| Compound | Case | Method | Remark | Initial-state O 1s binding-energy shift (relative to its element's mean in the defect-free film) [eV] | Initial-state O 1s binding-energy shift (relative to the same atom without the defect) [eV] |
|---|---|---|---|---|---|
| amorphous InGaZnO4 (cooled at 3 K/ps) | O atom (bonded to 2 Ga and 1 Zn; to 3 Ga and 1 Zn without the defect; 3.02 Å from the defect) at an O vacancy holding one H (charge +1; as H on metal; the missing O was bonded to 1 Ga and 3 Zn; nearest metals Ga at 1.8 Å, Zn at 1.9 Å, Zn at 2.9 Å, Zn at 3.1 Å and Ga at 3.3 Å) | r2SCAN meta-GGA | not checked against measurements; a learned potential made the glass; includes a lasting rearrangement of the glass; without the cell's charged background, about 0.2 eV higher per unit of positive charge; with the core hole its sign may differ | 0.56 | 0.00 |